First-principles data

Calculations on HgK2Se2 [I4/mmm, no. 139] with G0W0+BSE yield an Eb (lowest direct exciton) of 0.784 eV and a n(589 nm) with excitonic effects of 2.066.

Calculations on Al2AgCuC2O2Cl8 [P1, no. 1] (+1.5% [010] uniaxial strain, lateral dimensions fixed) with HSE06+BSE yield an Eb (lowest direct exciton) of 3.102 eV and an E_opt (first bright exciton) of 3.606 eV.

With HSE06+BSE, we obtain for BaMgB2O5 [C2] an Eb (lowest direct exciton) of 0.903 eV, an E_opt (first bright exciton) of 5.510 eV and a n(589 nm) with excitonic effects of 1.746.

Calculations on ScNaO2 [R3m, no. 160] with HSE06+BSE yield an Eb (lowest direct exciton) of 1.126 eV, an E_opt (first bright exciton) of 5.363 eV and a n(589 nm) with excitonic effects of 2.023.

With HSE06+BSE, we obtain for BaSnF6 [Fm-3m] (+1.6% biaxial strain in the (001) plane) an Eb (lowest direct exciton) of 3.381 eV, an E_opt (first bright exciton) of 5.423 eV and a n(589 nm) with excitonic effects of 1.416.